{"formula": "Pt5Se2S2", "sg": "Pc", "xc": "PET-MAD-S 1.6 (machine-learned potential)", "polycrystalline shear wave velocity [km/s]": 2.127, "Debye temperature from elastic constants [K]": 271.4}
{"formula": "ScMo2AlIn3", "sg": "Fmm2", "xc": "DFT-r2SCAN", "polycrystalline shear wave velocity [km/s]": 2.896, "Debye temperature from elastic constants [K]": 359.3}
{"formula": "Sc8AgAu3Hg2Al2", "sg": "Cm", "xc": "PET-MAD-S 1.6 (machine-learned potential)", "polycrystalline shear wave velocity [km/s]": 2.083, "Debye temperature from elastic constants [K]": 255.8}
{"formula": "Sc3Hf2ZrIr6", "sg": "Cmmm", "xc": "PET-OMat-S (machine-learned potential)", "polycrystalline shear wave velocity [km/s]": 2.202, "Debye temperature from elastic constants [K]": 283.6}